DFT results

hexagonal Ga<sub>3</sub>Pt<sub>9</sub>B<sub>4</sub> (P-62c, no. 190) by DFT-r2SCAN => interband contribution to ε<sub>2</sub> at 0.5 eV 42, interband contribution to ε<sub>2</sub> at 0.75 eV 33, interband contribution to ε<sub>2</sub> at 1 eV 31, interband contribution to ε<sub>2</sub> at 1.25 eV 32, interband contribution to ε<sub>2</sub> at 1.5 eV 21, interband contribution to ε<sub>2</sub> at 2 eV 18
tetragonal ZnZr<sub>2</sub>La (P4mm, no. 99) by DFT-r2SCAN => interband contribution to ε<sub>2</sub> at 3 eV 12, interband contribution to ε<sub>2</sub> at 5 eV 6.1
NiP2 (Pnnm) by DFT-r2SCAN => interband contribution to ε<sub>2</sub> at 0.5 eV 4.0, interband contribution to ε<sub>2</sub> at 0.75 eV 6.3, interband contribution to ε<sub>2</sub> at 1 eV 6.5, interband contribution to ε<sub>2</sub> at 1.25 eV 16, interband contribution to ε<sub>2</sub> at 1.5 eV 25, interband contribution to ε<sub>2</sub> at 2 eV 29
orthorhombic SnPtCuS<sub>4</sub> (Imma, no. 74) by DFT-r2SCAN => interband contribution to ε<sub>2</sub> at 3 eV 7.0, interband contribution to ε<sub>2</sub> at 5 eV 9.1
Ta2CrAl3 (R-3m) by DFT-r2SCAN => interband contribution to ε<sub>2</sub> at 3 eV 15, interband contribution to ε<sub>2</sub> at 5 eV 8.8
tetragonal SnSc<sub>2</sub>YC (P4/mmm, no. 123) by DFT-r2SCAN => interband contribution to ε<sub>2</sub> at 3 eV 17, interband contribution to ε<sub>2</sub> at 5 eV 6.9
NiAsSe (P213) by DFT-r2SCAN => interband contribution to ε<sub>2</sub> at 3 eV 24, interband contribution to ε<sub>2</sub> at 5 eV 8.2
tetragonal Ir<sub>2</sub>ZrMg (P4/mmm, no. 123) by DFT-r2SCAN => interband contribution to ε<sub>2</sub> at 0.5 eV 58, interband contribution to ε<sub>2</sub> at 0.75 eV 38, interband contribution to ε<sub>2</sub> at 1 eV 31, interband contribution to ε<sub>2</sub> at 1.25 eV 28, interband contribution to ε<sub>2</sub> at 1.5 eV 31, interband contribution to ε<sub>2</sub> at 2 eV 23
NbIr3Ga2 (P4/mmm) by DFT-r2SCAN => interband contribution to ε<sub>2</sub> at 3 eV 16, interband contribution to ε<sub>2</sub> at 5 eV 11
RhTi3S6 (R-3) by DFT-r2SCAN => interband contribution to ε<sub>2</sub> at 0.5 eV 54, interband contribution to ε<sub>2</sub> at 0.75 eV 34, interband contribution to ε<sub>2</sub> at 1 eV 18, interband contribution to ε<sub>2</sub> at 1.25 eV 13, interband contribution to ε<sub>2</sub> at 1.5 eV 9.3, interband contribution to ε<sub>2</sub> at 2 eV 12
tetragonal Ni<sub>2</sub>LaSi<sub>2</sub>N (I4/mmm, no. 139) by DFT-r2SCAN => interband contribution to ε<sub>2</sub> at 3 eV 9.5, interband contribution to ε<sub>2</sub> at 5 eV 6.4
tetragonal AlPd<sub>5</sub>Mg (P4/mmm, no. 123) by DFT-r2SCAN => interband contribution to ε<sub>2</sub> at 3 eV 11, interband contribution to ε<sub>2</sub> at 5 eV 4.6